Simulation summary

4H-silicon carbide, substitutional aluminum on the silicon site adjacent to substitutional boron on the silicon site, most stable geometry for each charge state; hybrid DFT (HSE06) (remark: not checked against measurements); lowest principal value of the elastic dipole (positive if it expands the crystal) (charge -1, Fermi level at the valence band top): -2.7 eV; middle principal value of the elastic dipole (positive if it expands the crystal) (charge -1, Fermi level at the valence band top): -0.8 eV; highest principal value of the elastic dipole (positive if it expands the crystal) (charge -1, Fermi level at the valence band top): 4.3 eV
m-hafnium oxide, substitutional sulfur on the oxygen site adjacent to substitutional titanium on the hafnium site, most stable geometry for each charge state; hybrid DFT (HSE06) (remark: not checked against measurements); lowest principal value of the elastic dipole (positive if it expands the crystal) (charge 0): 5.8 eV; middle principal value of the elastic dipole (positive if it expands the crystal) (charge 0): 16.4 eV; highest principal value of the elastic dipole (positive if it expands the crystal) (charge 0): 20.1 eV
α-alumina (space group #167), substitutional carbon on the oxygen site adjacent to substitutional germanium on the aluminum site, most stable geometry for each charge state; hybrid DFT (HSE06) (remark: the supercell may bias an open shell's anisotropy; not checked against measurements); lowest principal value of the elastic dipole (positive if it expands the crystal) (charge +1, Fermi level at the valence band top): 5.8 eV; middle principal value of the elastic dipole (positive if it expands the crystal) (charge +1, Fermi level at the valence band top): 8.1 eV; highest principal value of the elastic dipole (positive if it expands the crystal) (charge +1, Fermi level at the valence band top): 18.2 eV